Calculated properties

FePt5 (P-62m), (10-10)-oriented surface, 4.1 Å film by DFT-LDA (remark: doubtful: it includes the strain energy of another functional's geometry) → surface energy 2.78 J/m²